Calculated properties

[r2SCAN+rVV10] C9H14N4O3 in Pc: average QTAIM atomic volume of C = 7.6 Å3, average QTAIM atomic volume of H = 6.0 Å3, average QTAIM atomic volume of O = 15.5 Å3, average QTAIM atomic volume of N = 11.9 Å3
[r2SCAN meta-GGA] CaHfO₈P₂ in P-3m1: average QTAIM atomic volume of Ca = 12.8 Å3, average QTAIM atomic volume of Hf = 9.9 Å3, average QTAIM atomic volume of P = 2.7 Å3, average QTAIM atomic volume of O = 15.8 Å3
[r2SCAN+rVV10] Br₂CaI₂Rb₂ in I4/mmm: average QTAIM atomic volume of Rb = 31.4 Å3, average QTAIM atomic volume of Ca = 13.2 Å3, average QTAIM atomic volume of I = 62.2 Å3, average QTAIM atomic volume of Br = 39.9 Å3
[r2SCAN meta-GGA] Nb2Ge in Pnma: average QTAIM atomic volume of Nb = 16.2 Å3, average QTAIM atomic volume of Ge = 19.0 Å3
[r2SCAN+rVV10] Br₁₂Mg₇S in R-3: average QTAIM atomic volume of Mg = 5.9 Å3, average QTAIM atomic volume of S = 31.1 Å3, average QTAIM atomic volume of Br = 36.2 Å3
[r2SCAN meta-GGA] Al₃HfPd₄ in R-3m: average QTAIM atomic volume of Hf = 12.7 Å3, average QTAIM atomic volume of Pd = 21.6 Å3, average QTAIM atomic volume of Al = 7.8 Å3
[r2SCAN meta-GGA] La₃PtSi₂ in Pnma: average QTAIM atomic volume of La = 25.2 Å3, average QTAIM atomic volume of Pt = 26.7 Å3, average QTAIM atomic volume of Si = 29.5 Å3
[r2SCAN+U] Fe₁₅O₁₆ in C2/m: average QTAIM atomic volume of Fe = 9.2 Å3, average QTAIM atomic volume of O = 11.9 Å3
[r2SCAN+U] Ba3MgPu2O9 in P-3m1: average QTAIM atomic volume of Ba = 23.2 Å3, average QTAIM atomic volume of Mg = 4.8 Å3, average QTAIM atomic volume of Pu = 14.1 Å3, average QTAIM atomic volume of O = 14.2 Å3
[r2SCAN meta-GGA] Fe₃Ir₄W in C2/m: average QTAIM atomic volume of W = 12.6 Å3, average QTAIM atomic volume of Fe = 9.7 Å3, average QTAIM atomic volume of Ir = 17.0 Å3
[r2SCAN meta-GGA] Ag₂AuSb in I4/mmm: average QTAIM atomic volume of Ag = 17.4 Å3, average QTAIM atomic volume of Au = 21.2 Å3, average QTAIM atomic volume of Sb = 21.6 Å3
[r2SCAN meta-GGA] CaSe₄Y₃ in I4/mmm: average QTAIM atomic volume of Ca = 13.2 Å3, average QTAIM atomic volume of Y = 16.4 Å3, average QTAIM atomic volume of Se = 32.9 Å3